Calculated properties

Formula  Space group  Functional  Bulk modulus [GPa]
Cd4ZnS3Se2  Cm  PET-MAD-S 1.6 (machine-learned potential)  57
CrMoCN  P-3m1  PBEsol  372
trigonal LiGeBiTe3  P3m1, #156  PBEsol  38
AgInSe2O8  C2/m  r2SCAN  41